Computed values

Q: What does HSE06-D3(BJ)//r²SCAN+rVV10 give for the reaction Ru(tmm)(CO)3 → Ru(tmm)(CO)2* + CO (Ru(tmm)(CO)3 = tricarbonyl(trimethylenemethane)ruthenium) at a full inhibitor layer of tris(dimethylamino)(methyl)silane (bound by SiMe(NMe2)3 + H* → SiC5H15N2* + C2H7N; 1.4 per nm²), less one molecule per cell, on non-crystalline SiO2 with 4.1 surface OH groups per square nanometer (surface cell area 1.45 nm²) (remark: not checked against measurements; one patch of a glass that a learned potential made; the slab has a lower form)?
A: The reaction energy (from the separated reactants to the adsorbed products) is 0.76 eV and the reaction energy (from the separated reactants to the separated products) is 0.93 eV.

Task: estimate the rev-vdW-DF2 result for the reaction Rh(CH3CH(CH2)CH3)F* → RhF* + CH3CH(CH2)CH3* on Al/Rh-terminated RhAl(110) (remark: this method puts whole depositions too far uphill).
Answer: reaction energy (each species adsorbed separately) 0.65 eV

Task: estimate the optB88-vdW//rev-vdW-DF2 result for the reaction CH3CH2I* → C2H5* + I* on Ir(111) (remark: not checked against measurements).
Answer: reaction energy (each species adsorbed separately) -1.26 eV

Q: What does r²SCAN+rVV10 give for the reaction [Cl]* + Hf(NMe2)4 → NMe2* + [Cl]Hf(NMe2)3 (Hf(NMe2)4 = tetrakis(dimethylamido)hafnium) at a full inhibitor layer of trichloro(propyl)silane (bound by Si(nPr)Cl3 → SiC3H7Cl2* + Cl*; 2.0 per nm²) on Cu(111) (clean surface) (surface cell area 1.48 nm²) (remark: not checked against measurements; the separated products may be too high)?
A: The reaction energy (from the separated reactants to the separated products) is -0.08 eV.

Q: What does optB88-vdW//rev-vdW-DF2 give for the reaction SiHOC(CH3)(CHC(CH3)(O))* → SiOC(CH3)(CHC(CH3)(O))* + H* on Ru/Si-terminated CsCl-type RuSi(110) (remark: not checked against measurements)?
A: The reaction energy (each species adsorbed separately) is 0.40 eV.

Q: What does r²SCAN+rVV10//rev-vdW-DF2 give for the decomposition of SiCl2I* into SiCl2* and I* over the Mo/Si-terminated (110) facet of MoSi2 in its tetragonal phase (remark: not checked against measurements)?
A: The reaction energy (each species adsorbed separately) is 0.04 eV.

Q: What does rev-vdW-DF2 give for the reaction of adsorbed Al(N(CH3)2)2 with adsorbed IrF6 to give adsorbed Al(N(CH3)2)2F and IrF5 on the Al/Ir-terminated (110) surface of IrAl (remark: this method puts whole depositions too far uphill; the surface itself rearranges)?
A: The reaction energy (each species adsorbed separately) is -2.92 eV.

Q: What does rev-vdW-DF2 give for the reaction cyclo[CCHCHCHCHCH]* → cyclo[CCCHCHCHCH]* + H* on Ru(10-11) (remark: not checked against measurements)?
A: The reaction energy (each species adsorbed separately) is -0.23 eV.

Task: estimate the rev-vdW-DF2//r²SCAN+rVV10 result for the reaction Ru(chd)(CO)3 → Ru(chd)(CO)2* + CO* (with further changes of bonds; Ru(chd)(CO)3 = tricarbonyl(1,3-cyclohexadiene)ruthenium) on clean C54-TiSi2(001) surface (surface cell area 1.57 nm²) (remark: not checked against measurements; other bonds change too; the slab has a lower form).
Answer: reaction energy (from the separated reactants to the adsorbed products) -3.19 eV

Q: What does RPBE//rev-vdW-DF2 give for the decomposition of chemisorbed or physisorbed CH3Br to surface-bound CH3 and Br on N/Ti-terminated TiN(100) (remark: not checked against measurements)?
A: The reaction energy (each species adsorbed separately) is -1.54 eV.

Q: What does optB88-vdW//rev-vdW-DF2 give for the decomposition of chemisorbed or physisorbed CH2CH to surface-bound CH2C and H on Al/Sc-terminated Al3Sc(111) (remark: not checked against measurements)?
A: The reaction energy (each species adsorbed separately) is -0.17 eV.

Task: estimate the r²SCAN+rVV10 result for the reaction O-H* + HfCp(NMe2)3 → O-Hf(C5H5)(NMe2)2* + HNMe2 (HfCp(NMe2)3 = (cyclopentadienyl)tris(dimethylamido)hafnium) at a full inhibitor layer of bis(dimethylamino)dimethylsilane (bound by SiMe2(NMe2)2 + H* → SiC4H12N* + C2H7N; 1.7 per nm²) on non-crystalline HfO2 with 6.7 surface OH groups per square nanometer (surface cell area 1.19 nm²) (remark: not checked against measurements; a product has no bond to the surface, and might desorb; a surface atom is drawn up, over an unknown barrier; one patch of a glass that a learned potential made).
Answer: reaction energy (from the separated reactants to the adsorbed products) 0.00 eV and reaction energy (from the separated reactants to the separated products) 0.33 eV

Task: estimate the RPBE//rev-vdW-DF2 result for the elementary step SiFCH3* → CH3* + SiF* on Si-terminated IrSi(011) (b < a < c setting) (remark: not checked against measurements).
Answer: reaction energy (each species adsorbed separately) -0.02 eV

Q: What does HSE06-D3(BJ)//r²SCAN+rVV10 give for the reaction [C2H3O2]* + Hf(MeCp)2Me2 → Me* + [C2H3O2]Hf(MeCp)2Me (Hf(MeCp)2Me2 = dimethylbis(methylcyclopentadienyl)hafnium) at a full inhibitor layer of acetic acid (bound by AcOH + NH2* → C2H3O2* + NH3; 4.3 per nm²) on amorphous Si3N4 with surface densities of 4.3 NH2 and 4.3 NH per nm² (surface cell area 1.16 nm²) (remark: not checked against measurements; its edge-sharing tetrahedra may be unusually reactive; one patch of a glass that a learned potential made; the slab has a lower form)?
A: The reaction energy (from the separated reactants to the adsorbed products) is -1.61 eV and the reaction energy (from the separated reactants to the separated products) is -0.65 eV.

Q: What does RPBE//rev-vdW-DF2 give for the reaction Rh(cod)(Cp)* → Rh(cod)* + (Cp)* on Rh(211) (cod: 1,5-cyclooctadiene) (remark: this method puts whole depositions too far uphill)?
A: The reaction energy (each species adsorbed separately) is -2.35 eV.

Q: What does optB88-vdW//rev-vdW-DF2 give for the reaction Mo(NH)Br3* → MoNBr3* + H* on Mo/N-terminated β-Mo2N(001) (remark: this method puts whole depositions too far uphill; the program warned about an electronic state)?
A: The reaction energy (each species adsorbed separately) is -0.11 eV.

Task: estimate the HSE06-D3(BJ)//r²SCAN+rVV10 result for the reaction Cl* + H* → HCl(g) (recombinative desorption) at the two atoms of one dimer (Ge-Cl and Si-H) on Ge(001)-(2×1) with no spectator adsorbates around the reaction site (2.56 nm² supercell) (remark: not checked against measurements).
Answer: reaction energy (to the separated products) 2.23 eV, reaction energy (to the adsorbed products, before desorption) 1.97 eV and desorption energy of the gaseous product 0.27 eV

Task: estimate the RPBE//rev-vdW-DF2 result for the reaction TaBr5* + Si* → TaBr4* + SiBr* on Si-terminated TaSi2(10-12) (remark: this method puts whole depositions too far uphill).
Answer: reaction energy (each species adsorbed separately) -0.78 eV

Q: What does rev-vdW-DF2//r²SCAN+rVV10 give for the ligand transfer F* + AlCl3 → Cl* + AlFCl2, which hands Cl to a top Al atom (originally bonded to 5 F) on α-AlF3(01-12) at its fivefold site (1.92 nm² cell) (remark: not checked against measurements; the ligand ends on another atom)?
A: The reaction energy (from the separated reactants to the separated products) is 0.10 eV.

Q: What does RPBE//r²SCAN+rVV10 give for the reaction OH* + EtSH → SEt* + H2O (surface group's replacement) on hydroxylated hexagonal La2O3(0001), with 10.0 OH per nm² (1.20 nm² cell) (remark: not checked against measurements; the product isn't quite the equation's)?
A: The reaction energy (from the separated reactants to the separated products) is 0.23 eV, the reaction energy (from the separated reactants to the adsorbed products, before desorption) is 0.12 eV and the desorption energy of the gaseous product is 0.11 eV.

Task: estimate the r²SCAN+rVV10//rev-vdW-DF2 result for dissociation of adsorbed CH3NHC into adsorbed CH2NHC and an adsorbed H atom on Ni-terminated δ-Ni2Si(100) (axes b < a < c) (remark: not checked against measurements).
Answer: reaction energy (each species adsorbed separately) 0.57 eV

Task: estimate the r²SCAN+rVV10 result for the reaction O-H* + MoOF4 → O-MoOF3* + HF on Cu2O(100) with a bridging OH density of 5.6 nm⁻², as a model of the native oxide on Cu (surface cell area 1.43 nm²) (remark: not checked against measurements).
Answer: reaction energy (from the separated reactants to the adsorbed products) -1.53 eV, reaction energy (from the separated reactants to the separated products) -0.96 eV and desorption energy of the gaseous product 0.57 eV

Q: What does optB88-vdW//rev-vdW-DF2 give for the reaction CpH* → (Cp)* + H* on Al-terminated θ-CuAl2(001) (remark: not checked against measurements)?
A: The reaction energy (each species adsorbed separately) is 0.39 eV.

Task: estimate the optB88-vdW//rev-vdW-DF2 result for the reaction Al(CH3CH(CH2)CH3)3Cl* → Al(CH3CH(CH2)CH3)3* + Cl* on Al-terminated γ-TiAl(110) (remark: this method puts whole depositions too far uphill).
Answer: reaction energy (each species adsorbed separately) 0.37 eV